Formula  Symmetry  Method  ΔE$_f$ [eV atom⁻¹]  experiment
Ni$_8$MnCa$_3$  No. 160  r2SCAN meta-GGA  -0.1  -
CsLiNpCl6  P-31c  r2SCAN+rVV10  -2.2  -
K2SrPuO4  P2/m  r2SCAN+U  -2.7  -
CrWTi  No. 107  r2SCAN meta-GGA  0.1  -
ZrBr$_2$  No. 160  r2SCAN+rVV10  -1.5  ZrBr2 (phase not stated): formation enthalpy -96.7 kcal/mol (298 K)
CdBiTlSe$_3$  No. 11  r2SCAN+rVV10  -0.5  -
OsWV$_2$  No. 225  r2SCAN meta-GGA  -0.3  -
ScTa2Pt9  P4/mmm  r2SCAN meta-GGA  -0.8  -
AuGaGe  P63mc  r2SCAN meta-GGA  -0.1  -
NdZnIn  P63/mmc  r2SCAN meta-GGA  -0.6  -
Y$_5$O$_{10}$Te$_2$Br$_3$  No. 12  r2SCAN meta-GGA  -2.8  -
In2NpO6  P42/mnm  r2SCAN+U  -2.3  -